First-principles data

compound & symmetry & method & result \\
\hline
GaZnScO₄ & R3m, no. 160 & LDA & average volume per atom 11 Å³/atom \\
PtFe₄ & R3̄m, no. 166 & PBE & electronic DOS in a window of about ±0.2 eV centered on the Fermi energy 0.745 states/eV per atom; electron spin polarization in an energy window around E_F -55.24 %; maximum local spin moment 2.734 μ_B \\